Simulation summary

Within spin-polarized r²SCAN+rVV10 on geometries relaxed without spin, a short-circuited metal-insulator-metal stack (metal: Pt(111), insulator: wurtzite Al0.67Sc0.33N(0001)) (8 cation planes thick, ordered alloy with zigzag chains of the rarer cation, fcc Pt strained to fit the film, single domain, with 1 N added for each outermost cation at its top interface, polarized toward the top interface) (remark: not checked against measurements; includes any change in the interface's reconstruction) is found to have an energy change from the stoichiometric interface (relative to N2 at 0 K, uncorrected) of 0.66 eV per N added. Within PBEsol with a finer k-mesh on r²SCAN+rVV10 geometries, a short-circuited metal-insulator-metal stack (metal: Al(111), insulator: wurtzite Al0.67Sc0.33N(0001)) (8 cation planes thick, ordered alloy with zigzag chains of the rarer cation, fcc Al strained to fit the film, abrupt single-domain model, with 1/3 N added for each outermost cation at its top interface, polarized toward the top interface) (remark: not checked against measurements; an electrode reconstructed; an electrode reconstructed in the reference capacitor; includes any change in the interface's reconstruction) is found to have an energy change from the stoichiometric interface (relative to N2 at 0 K, uncorrected) of -2.30 eV per N added. Within PBEsol with a finer k-mesh on r²SCAN+rVV10 geometries, a shorted parallel-plate capacitor made of (0001)-oriented WZ Al0.67Sc0.33N and (111)-oriented, titanium-terminated TiN electrodes (8 cation planes thick, ordered alloy with zigzag chains of the rarer cation, rock-salt TiN strained to fit the film, abrupt single-domain model, with 1 N added for each outermost cation at its top interface, polarized away from the top interface) (remark: not checked against measurements; the electrode is strained by up to 5.6%; an electrode reconstructed; includes any change in the interface's reconstruction) is found to have an energy change from the stoichiometric interface (relative to N2 at 0 K, uncorrected) of -0.63 eV per N added. Within LDA on r²SCAN+rVV10 geometries, a short-circuited metal-insulator-metal stack (metal: Mo(110), insulator: wurtzite Al0.67Sc0.33N(0001)) (8 cation planes thick, ordered alloy with zigzag chains of the rarer cation, bcc Mo strained to fit the film, abrupt single-domain model, with 2/3 N added for each outermost cation at its top interface, polarized toward the top interface) (remark: not checked against measurements; includes any change in the interface's reconstruction) is found to have an energy change from the stoichiometric interface (relative to N2 at 0 K, uncorrected) of -2.25 eV per N added. an MFM capacitor at V = 0 (film: Pca21 Hf0.5Zr0.5O2 (111), both electrodes: Ru (0001)) (thickness: 6 cation planes, alloy: ordered, electrodes: hcp Ru strained to the film, model: abrupt single-domain, P reference: cubic fluorite, top interface: +1/2 N per outermost cation, P direction: bottom to top) was studied in LDA on r²SCAN+rVV10 geometries (remark: not checked against measurements; includes any change in the interface's reconstruction), where its energy change from the stoichiometric interface (relative to N2 at 0 K, uncorrected) equals -1.45 eV per N added. Within RPBE on r²SCAN+rVV10 geometries, a ferroelectric Pca2_1 Hf0.5Zr0.5O2(001) film sandwiched between Ti-terminated TiN(111) electrodes under short-circuit conditions (film: 8 cation layers of ordered alloy, electrodes: rock-salt TiN strained to film, model: abrupt and single-domain, P reference: cubic fluorite, top interface: 1/2 N added per outermost cation, P direction: toward top) (remark: not checked against measurements; the reference film became distorted at an interface; includes any change in the interface's reconstruction) is found to have an energy change from the stoichiometric interface (relative to N2 at 0 K, uncorrected) of -2.97 eV per N added. an MFM capacitor at V = 0 (film: Pca21 Hf0.5Zr0.5O2 (001), both electrodes: W (110)) (thickness 8 cation layers, ordered alloy, bcc-W strained to the film's in-plane lattice, single domain, abrupt interfaces, cubic fluorite as the polarization reference, top interface enriched by 1/2 N per outermost cation, polarization pointing down) was studied in PBEsol with a finer k-mesh on r²SCAN+rVV10 geometries (remark: not checked against measurements; includes any change in the interface's reconstruction), where its energy change from the stoichiometric interface (relative to N2 at 0 K, uncorrected) equals -2.14 eV per N added.